Calculated properties

- Sc<sub>3</sub>ZrCu<sub>2</sub> [P4/mmm, tetragonal], -2.4% biaxial strain in the (001) plane: PBEsol (remark: without LO-TO splitting) highest phonon wavenumber at q = 0 (without LO–TO splitting) 216 1/cm
- Cu<sub>3</sub>Al [I4/mmm, tetragonal]: revTPSS D(E) averaged from about 0.2 eV below to about 0.2 eV above E<sub>F</sub> 0.314 states/eV per atom, mean Fermi speed 9.632 10⁵ m/s